Computed values

P-4m2 InGaP2(112) [zincblende (110)] on P-4m2 AlInP2(100) [zincblende (110)], fit 3 by r2SCAN+rVV10 (remark: not checked against measurements) → valence-band edge of the film above that of the substrate 0.24 eV, conduction-band edge of the film above that of the substrate -0.18 eV
F-43m GaSb(110) on P63/mmc MoTe2(0001) by r2SCAN+rVV10 with HSE06 band edges → valence-band edge of the film above that of the substrate 0.52 eV, conduction-band edge of the film above that of the substrate -0.08 eV
Nd2O2S(01-11)/TiO2(112) (I41/amd) stack by r2SCAN+rVV10 with HSE06 band edges (remark: 4f levels left out) → valence-band edge of the film above that of the substrate 1.49 eV, conduction-band edge of the film above that of the substrate 1.79 eV
MoSe2(0001)/Tb2O2Te(101) stack by r2SCAN+rVV10 with HSE06 band edges (remark: 4f levels left out) → valence-band edge of the film above that of the substrate -0.98 eV, conduction-band edge of the film above that of the substrate -1.34 eV
Ga2AsP(100) [zincblende (110)]/BeTe(110) stack by r2SCAN+rVV10 with HSE06 band edges (remark: not checked against measurements) → valence-band edge of the film above that of the substrate 0.10 eV, conduction-band edge of the film above that of the substrate -0.52 eV
Y2O3(110)/In2O3(110) stack by r2SCAN+rVV10 with HSE06 band edges → valence-band edge of the film above that of the substrate -0.36 eV, conduction-band edge of the film above that of the substrate 2.71 eV
P63mc CdSe(10-10) on Fm-3m Mg2Sn(111) by r2SCAN+rVV10 with HSE06 band edges → valence-band edge of the film above that of the substrate -1.49 eV, conduction-band edge of the film above that of the substrate -0.07 eV
Ca3V2O8(100)/Ta2O5(100) stack by r2SCAN+rVV10 with HSE06 band edges → valence-band edge of the film above that of the substrate 0.20 eV, conduction-band edge of the film above that of the substrate 0.52 eV
SrV2O6(001)/MgTi2O5(001) stack by r2SCAN+rVV10 with HSE06 band edges → valence-band edge of the film above that of the substrate -0.27 eV, conduction-band edge of the film above that of the substrate -0.52 eV
P-4m2 InGaP2(112) [zincblende (110)] on Ia-3 La2O3(110) by r2SCAN+rVV10 with HSE06 band edges → valence-band edge of the film above that of the substrate 2.42 eV, conduction-band edge of the film above that of the substrate -0.71 eV
P-4m2 InGaAs2(001) [zincblende (100)] on F-43m CuI(100), fit 2 by r2SCAN+rVV10 with dielectric-dependent hybrid r2SCAN band edges (remark: not checked against measurements) → valence-band edge of the film above that of the substrate 0.00 eV, conduction-band edge of the film above that of the substrate -2.35 eV
I41/amd TiO2(101) on Cmce P(010) by r2SCAN+rVV10 with HSE06 band edges → valence-band edge of the film above that of the substrate -3.41 eV, conduction-band edge of the film above that of the substrate -0.21 eV